DFT results

When Sr2FeAsO6 [I4/m] (spins alternating (101) planes) is calculated with PBEsol, the theoretical density is 5.858 g/cm^3 and the mean NN distance is 2.027 Å.

When niobium trialuminide [Pm-3m, #221] is calculated with MACE-MPA-0 (machine-learned potential), the longitudinal sound velocity vl (polycrystalline) is 5.915 km s⁻¹, the isotropic aggregate VS is 2.735 km s⁻¹ and the Debye characteristic temperature from elastic data is 364.7 K.

We ran PET-MAD-S 1.6+D3(BJ) (machine-learned potential) on ordered Al0.25In0.75Se [P1, #1] (50% unlike-species pairs, P1 ordering) and found that its atomic volume is 28.1 Å3/atom.

We ran PBEsol on NiAg6Al [P4/mmm] and found that its atomic volume is 15.6 Å3/atom.

We ran HSE06 on LuZn2SbO6 [R3, #146] and found that its effective mass of electrons is 0.30 m0.

We ran r2SCAN on AcLaTl2Te3Se [P1, #1] and found that its atomic volume is 38.2 Å3/atom.

When Ba2SrTa2O8 [R-3m, #166] is calculated with r2SCAN, the effective mass of electrons is 0.44 m0.

We ran MACE-MPA-0 (machine-learned potential) on W3TiS6Te2 [Imm2, #44] (remark: doubtful: it includes the strain energy of another functional's geometry) and found that its formation energy is -0.67 eV per atom.